Computed values

formula, space group, functional, energy above hull [meV/atom], density [g/cm³]
CrSiF6, "P-1, No. 2", r2SCAN+U, 0.0, 3.43